First-principles data

Q: What does PBEsol ΔSCF on r2SCAN+rVV10 geometries give for a C atom (in a molecule with no bond to the surface; bonded to 3 H and N; one of 4 alike) of intact adsorbed W(NtBu)2(NMe2)2 on α-cristobalite SiO2(101) with 2.4 OSiMe3 and 2.4 OH per nm² (coverage 0.61 per nm²) (remark: its lab check passed, but had no case like this; one of several forms of this termination)?
A: The C 1s binding energy (referenced to the vacuum level of the adsorbate-free surface, calibrated to one measured line) is 289.89 eV.

Task: estimate the HSE06 ΔSCF on r2SCAN+rVV10 geometries result for a C atom (bonded to N and 2 C; one of 2 alike) of intact adsorbed benzotriazole on fluorinated monoclinic HfO2(-111), with 18.3 F per nm² (coverage 0.76 per nm²) (remark: its lab check passed, but had no case like this; the surface is metastable, as it has a lower form; a bond of the surface opens).
Answer: C 1s binding energy (referenced to the vacuum level of the adsorbate-free surface, calibrated to one measured line) 292.84 eV